Computed values

CdHgSTe in P3m1, #156 ((0001) biaxial strain, ε = -1.5%) was studied in SevenNet-l3i5 (machine-learned potential), where its atomic volume equals 30.9 Å³ per atom.